{"compound": "Hg2Ta2O7 pyrochlore(111) surface", "method": "r²SCAN+rVV10", "remark": "may be polar", "specific surface energy [J/m²]": 1.43}
{"compound": "Ni5Co3O16", "space_group": "R-3m", "method": "r²SCAN", "formation energy [eV/atom]": -0.91}
{"compound": "Ta35MoN18(112) surface", "space_group": "Cm", "method": "r²SCAN", "specific surface energy [J/m²]": 3.08}
{"compound": "Hf11Nb5N16", "space_group": "I4mm", "method": "GGA-PBEsol", "mass per unit volume [g/cm³]": 12.35, "E_hull (compound itself excluded from the hull) [meV per atom]": 51, "density of states at the Fermi level [per eV per atom]": 0.32}
{"compound": "CaY2Al6", "space_group": "I4_1/amd", "method": "r²SCAN, Reuss's bound at 300 K", "Reuss bulk modulus K_R at 300 K (r2SCAN) [GPa]": 73.2}
{"compound": "YbNiInGa", "space_group": "Pnma", "method": "r²SCAN", "incompressibility [GPa]": 77}
{"compound": "LaY2N3", "space_group": "P4/nmm", "method": "r²SCAN", "formation energy [eV/atom]": -1.77}
{"compound": "Ti5BSb3", "space_group": "P6_3/mcm", "method": "r²SCAN", "mass per unit volume [g/cm³]": 6.76, "E_hull (compound itself excluded from the hull) [meV per atom]": 2, "crystal binding energy relative to isolated atoms [eV/atom]": 4.81, "density of states at the Fermi level [per eV per atom]": 0.37}
{"compound": "Ca2Pb3V3O12F", "space_group": "P63/m", "system": "no spin", "method": "r²SCAN", "mass per unit volume [g/cm³]": 5.77, "crystal binding energy relative to isolated atoms [eV/atom]": 5.49}
{"compound": "Ba4Ce2BiNbO12", "space_group": "R-3", "method": "the study of doping limits (r²SCAN, against HSE06's band edges)", "p-type doping limit above the VBM [eV]": 0.90}
{"compound": "BeGeN2", "space_group": "Pbam", "method": "HSE06 with spin-orbit coupling where it matters, over all directions", "conduction-band effective mass [mₑ]": 0.32}
{"compound": "Co10Ni3Si30", "space_group": "R-3m", "method": "r²SCAN", "shear modulus [GPa]": 71, "Young's modulus of elasticity [GPa]": 186}
{"compound": "HoRhBi", "space_group": "P-62m", "system": "face: (0 0 1)", "method": "r²SCAN", "area fraction of {0001} facets in the Wulff shape [%]": 0.0}
{"compound": "Rb2CuNbTe4", "space_group": "Fddd", "method": "r²SCAN+rVV10", "incompressibility [GPa]": 19}
{"compound": "LiZn2AlS4", "space_group": "Pc", "method": "HSE", "computed energy gap [eV]": 4.14}
{"compound": "LuCoSi", "space_group": "Pnma", "method": "r²SCAN", "mean atomic volume [Å³/atom]": 15.7}
{"compound": "CoNi3As4(001) surface", "space_group": "Pmma", "system": "slab: large", "method": "r²SCAN", "DFT-r2SCAN adsorption energy of atomic hydrogen [eV]": -0.12, "DFT-r2SCAN adsorption energy of atomic sulfur [eV]": -0.49, "r2SCAN adsorption energy of H relative to that of S [eV]": 0.37}
{"compound": "Hf2TaO2N3", "space_group": "Cmcm", "system": "Al replacing Hf", "method": "the study of a defect (r²SCAN, against HSE06's band edges)", "formation energy of the defect with the Fermi level at mid-gap, under growth conditions that favour it [eV]": 2.25}
{"compound": "RbAlTe2", "space_group": "C2/c", "method": "r²SCAN+rVV10", "mass per unit volume [g/cm³]": 4.06, "E_hull (compound itself excluded from the hull) [meV per atom]": 23, "crystal binding energy relative to isolated atoms [eV/atom]": 3.34}
{"compound": "ordered ZnSn0.5Si0.5As2", "space_group": "I-4", "method": "r²SCANh", "computed energy gap [eV]": 1.51}
{"compound": "SrY3Si8CN13", "space_group": "P3", "method": "r²SCAN+U ΔSCF, scaled to measurement", "estimated E_abs (Ce³⁺, lowest 4f→5d) [eV]": 2.25}
{"compound": "NaLiCdSnS4", "space_group": "P2/c", "method": "HSE06+D3", "magnetic moment [Bohr magnetons per atom]": 0.00}
{"compound": "CsNO3", "space_group": "Pmmn", "experimental value": "CsNO3 (P31): bulk modulus = 19.2 GPa", "method": "r²SCAN+rVV10", "incompressibility [GPa]": 25}
{"compound": "HfTa2Co2CuInSn2", "space_group": "P3m1", "method": "r²SCAN, at 300 K with vibrations", "V(300 K) from r2SCAN with phonon contributions [Å³/atom]": 18.09}